* NiSi (Pnma), MnP-type structure, axes b < a < c, in tension along [100], other stresses relaxed: DFT (r2SCAN) (remark: not well converged with the k-mesh, so an early peak may not be real; past the peak, where the crystal may have given way) Cauchy stress at 4.4% tensile strain 4.81 GPa
* AlN (P63mc), ordered alloy with Cd on 1 of 8 Al sites, wurtzite structure, neutral Al7CdN8 cell of symmetry P3m1, in tension along [0001], other stresses relaxed: DFT (r2SCAN) Cauchy stress at 1% tensile strain 2.64 GPa, Cauchy stress at 2.5% tensile strain 6.61 GPa, Cauchy stress at 5% tensile strain 14.3 GPa, Cauchy stress at 7.5% tensile strain 22.2 GPa, Cauchy stress at 10% tensile strain 29.0 GPa, Cauchy stress at 12.5% tensile strain 33.4 GPa
* iridium (No. 225), tensile loading in the [111] direction, uniaxial stress state: RPBE (remark: past the first instability in r2SCAN) Cauchy stress at 10% tensile strain 38.9 GPa, Cauchy stress at 12.5% tensile strain 42.3 GPa, Cauchy stress at 15% tensile strain 43.6 GPa, Cauchy stress at 17.5% tensile strain 43.9 GPa, Cauchy stress at 20% tensile strain 43.4 GPa, Cauchy stress at 22.5% tensile strain 41.9 GPa
* aluminum arsenide (No. 216), tensile loading in the [111] direction, uniaxial stress state: DFT (r2SCAN) Cauchy stress at 15% tensile strain 14.9 GPa, Cauchy stress at 17.5% tensile strain 15.1 GPa, Cauchy stress at 18.8% tensile strain 14.9 GPa, Cauchy stress at 20% tensile strain 14.5 GPa